First-principles data

With HSE06, we obtain for the Be-S pair (Be_Ga–S_O) in monoclinic Ga2O3 (charge 0, spin 1/2, on the Ga site with 4 O at a mean 1.84 Å and the O site with 3 Ga at a mean 1.91 Å, about Cs symmetry, nucleus: O with 1 Be at 1.61 Å and 2 Ga at 1.84 to 1.93 Å, 2.81 Å from the atom with the most spin, mean of 2 alike) (remark: this charge is never the stable one) a smallest-magnitude principal value of the ¹⁷O hyperfine tensor of -2.47 MHz, a principal component of A(¹⁷O) with the second-largest magnitude of -2.64 MHz, a principal component of A(¹⁷O) with the largest absolute value of -26.8 MHz and a core spin-polarisation contribution to A_iso(¹⁷O) of 6.67 MHz.
Calculations on F on O's site next to Mg on Hf's site in HfO2 (Pca21) (charge 0, spin 1/2, on the O site with 3 Hf at a mean 2.10 Å, about C1 symmetry, nucleus: O with 3 Hf at 2.02 to 2.21 Å, 2.6 Å from the atom with the most spin) with HSE06 (remark: this charge is never the stable one; the electron may be partly the host's own) yield a smallest-magnitude principal value of the ¹⁷O hyperfine tensor of -1.12 MHz, a principal component of A(¹⁷O) with the second-largest magnitude of -1.34 MHz, a principal component of A(¹⁷O) with the largest absolute value of -35.5 MHz and a core spin-polarisation contribution to A_iso(¹⁷O) of 9.50 MHz.